Calculated properties

Compound, System, Method, Remark, Result
Cu(CF3C(O)CC(CF3)O)(hfac) adsorbed on Al/Cu-terminated θ-CuAl2(101), hfac: hexafluoroacetylacetonate, optB88-vdW//rev-vdW-DF2, the same calculation in rev-vdW-DF2 missed its lab check; the surface itself rearranges, "formation energy (against Cu(s), H2O(g), CH4(g), HF(g) and H2(g)) 16.50 eV"
"Ta- and N-doped o-ZrO2 (Pca2₁), Ta on 6.25% of cation sites and N on 3.12% of anion sites", "zero stress, single Zr30Ta2O62N2 SQS, homogeneous polarization switching via the tetragonal phase", r²SCAN, not checked against measurements, "switching barrier 41.6 meV per formula unit; energy of the reversed state relative to the start, with the dopants left in place 1.1 meV per formula unit; spontaneous polarization (half the charge switched along c) 51.1 μC/cm²"